First-principles data

With r²SCAN, we obtain for cubic Tl2MgO4 (space group Fd-3m) a bulk modulus of 126 GPa. With HSE06, we obtain for trigonal MgAl2Se4 (space group P-3m1) a calculated energy gap of 2.0 eV. Calculations on orthorhombic Y2Rh3AuHg2 (space group Pmmm) with r²SCAN+rVV10 yield a ΔE vs. competing phases of -2 meV atom⁻¹, an energy of cohesion of 4.55 eV per atom and a density of states at the Fermi level of 0.16 per eV per atom. With HSEsol, we obtain for Ba2Sb2Te5 (space group P21/c) (no spin) an E_f of -1.0 eV per atom. With r²SCAN+rVV10, we obtain for tetragonal Pt2In2Te5 (space group I4/mmm) a calculated energy gap of 0.0 eV. Calculations on Cu5Co13O24 (space group C2) with r²SCAN+U yield a volume per atom of 9 Å^3/atom. Calculations on orthorhombic In2WO5(O2) (space group Pna21) (spin-unpolarized) with r²SCAN+rVV10 yield a calculated energy gap of 1.9 eV. With r²SCAN, we obtain for triclinic KGdYCl4 (space group P1) (remark: the magnetic order is undecided) a site magnetic moment (max.) of 7.21 μ_B, a μ_0M_s of 0.22 T and a lowest energy among non-FM spin configurations, referenced to FM of -31 meV per magnetic atom. Calculations on rhombohedral VSi(BO3)2 (space group R-3) with r²SCAN+U yield a G-modulus of 123 GPa and a tensile modulus of 304 GPa. Calculations on the orthorhombic TaNiAs(210) surface (space group Pnma) (spin-unpolarized) with r²SCAN yield a work function of 4.4 eV. Calculations on BiSnCl5 (space group P63/m) with r²SCAN+rVV10 yield a volume per atom of 27 Å^3/atom. With r²SCAN+rVV10, we obtain for triclinic PtSb4Si4Te11 (space group P1) a ΔE_vac across an isolated layer of 0.04 eV.